Ca2Ag4Al3 (#64) by r2SCAN → colour CIELAB (L*) 88, colour CIELAB (a*) -2, colour CIELAB (b*) 4, colour CIELAB (C*) 4
Ti5Mn4Al (#123) by r2SCAN → colour CIELAB (L*) 78, colour CIELAB (a*) 0.00, colour CIELAB (b*) 1, colour CIELAB (C*) 1
ZrTi2InC (P4/mmm) by r2SCAN → colour CIELAB (L*) 77, colour CIELAB (a*) -3, colour CIELAB (b*) -3, colour CIELAB (C*) 4
SrNi2AsP (#107) by r2SCAN → colour CIELAB (L*) 70, colour CIELAB (a*) 6, colour CIELAB (b*) 14, colour CIELAB (C*) 15
Ta3AlB8 (#191) by r2SCAN → colour CIELAB (L*) 80, colour CIELAB (a*) 3, colour CIELAB (b*) 7, colour CIELAB (C*) 7
Rh5PdAl4 (P4/mmm) by r2SCAN → colour CIELAB (L*) 79, colour CIELAB (a*) 3, colour CIELAB (b*) 4, colour CIELAB (C*) 5
Ni6RhPd (#123) by r2SCAN → colour CIELAB (L*) 88, colour CIELAB (a*) -2, colour CIELAB (b*) 2, colour CIELAB (C*) 3
Ti8NiRh3 (#123) by r2SCAN → colour CIELAB (L*) 83, colour CIELAB (a*) -4, colour CIELAB (b*) 8, colour CIELAB (C*) 8
PrPd2Al (Pnma) by r2SCAN → colour CIELAB (L*) 79, colour CIELAB (a*) 0.00, colour CIELAB (b*) 3, colour CIELAB (C*) 3
Ca2PdAuAl4 (#38) by r2SCAN → colour CIELAB (L*) 75, colour CIELAB (a*) 3, colour CIELAB (b*) -4, colour CIELAB (C*) 5
CaPtAl2 (Cmcm) by r2SCAN → colour CIELAB (L*) 75, colour CIELAB (a*) 5, colour CIELAB (b*) 2, colour CIELAB (C*) 5
MgPd2Au (#123) by r2SCAN → colour CIELAB (L*) 81, colour CIELAB (a*) 1, colour CIELAB (b*) 1, colour CIELAB (C*) 1
Sr2Mg6Ag3 (P-62m) by r2SCAN → colour CIELAB (L*) 92, colour CIELAB (a*) 0.00, colour CIELAB (b*) 4, colour CIELAB (C*) 4
hexagonal CuSe by r2SCAN → colour CIELAB (L*) 63, colour CIELAB (a*) -13, colour CIELAB (b*) 16, colour CIELAB (C*) 21
LaPd12 (#139) by r2SCAN → colour CIELAB (L*) 81, colour CIELAB (a*) 0.00, colour CIELAB (b*) 3, colour CIELAB (C*) 3
Ti4Pd5Zn (P4/mmm) by r2SCAN → colour CIELAB (L*) 77, colour CIELAB (a*) 3, colour CIELAB (b*) 6, colour CIELAB (C*) 6
ZnInGaSn (#216) by r2SCAN → colour CIELAB (L*) 97, colour CIELAB (a*) 0.00, colour CIELAB (b*) 0.00, colour CIELAB (C*) 0.00
Fe2Rh3Al (Cmmm) by r2SCAN → colour CIELAB (L*) 79, colour CIELAB (a*) 1, colour CIELAB (b*) 0.00, colour CIELAB (C*) 1
Sc2Hf2Zr (#166) by r2SCAN → colour CIELAB (L*) 77, colour CIELAB (a*) 1, colour CIELAB (b*) 6, colour CIELAB (C*) 6
Y2MgRu (#62) by r2SCAN → colour CIELAB (L*) 80, colour CIELAB (a*) 1, colour CIELAB (b*) -3, colour CIELAB (C*) 3
Sc3ZnC4 (#71) by r2SCAN → colour CIELAB (L*) 70, colour CIELAB (a*) -2, colour CIELAB (b*) 6, colour CIELAB (C*) 6
Cu2PtGa (#216) by r2SCAN → colour CIELAB (L*) 82, colour CIELAB (a*) -1, colour CIELAB (b*) 11, colour CIELAB (C*) 11
YbCuBi (#186) by r2SCAN → colour CIELAB (L*) 74, colour CIELAB (a*) -3, colour CIELAB (b*) -10, colour CIELAB (C*) 11
Ba2GaAl4Ge3 (#115) by r2SCAN → colour CIELAB (L*) 80, colour CIELAB (a*) -2, colour CIELAB (b*) 0.00, colour CIELAB (C*) 2